Calculated properties

| compound | case | method | remark | harmonic wavenumber [cm-1] | harmonic wavenumber with D in place of H [cm-1] |
|---|---|---|---|---|---|
| hydroxylated α-cristobalite SiO2(101) (single silanols, 4.9 OH/nm²) | band of the C-C stretch of CH2 bonded to C and O (mixed with the rock of CH2 bonded to C and O; one mode per cell) at the reacting site after the step O-HfCl3* + glycol → O-HfCl2(OCH2CH2OH)* + HCl (earlier: HfCl4 binds at O-H and loses Cl as HCl), cell area 1.6 nm² | r²SCAN+rVV10 | such values missed their lab check in r2SCAN+rVV10; the product may have lower forms | 912 | 759 |